Calculated properties

Formula, Symmetry, Theory, ħω_p [eV], RMS Fermi velocity [×10⁵ m/s], Bulk resistivity × electron mean free path [×10⁻¹⁶ Ω m²], Smallest intraband plasma frequency [eV], Highest plasma frequency ωp in any direction [eV], ρλ product along the best axis [×10⁻¹⁶ Ω m²]
AlZn3Cu2, "Fddd, orthorhombic", DFT (r2SCAN), 7.76, 10.5, 9.55, 7.24, 8.10, 8.76
GaFe3Sc2, "R-3m, rhombohedral", DFT (r2SCAN), 2.24, 2.12, 21.8, 2.00, 2.66, 16.9
Ga9Mg2Sr3, "Immm, orthorhombic", DFT (r2SCAN), 4.05, 6.19, 20.2, 3.42, 4.79, 16.0
In3ZnCa4, "P4/mmm, tetragonal", DFT (r2SCAN), 5.50, 8.26, 14.3, 4.65, 5.87, 12.7